Ni$_2$GeO$_4$ (space group Fd$\bar{3}$m), at a pressure of 8 GPa by rigid-ion Morse (force field) -> lowest optical phonon at the zone centre (negative if imaginary) 175.3 cm⁻¹
AgGaSe$_2$ (space group P$\bar{4}$m2) by PBEsol+D3(BJ) -> lowest optical phonon at the zone centre (negative if imaginary) 30.99 cm⁻¹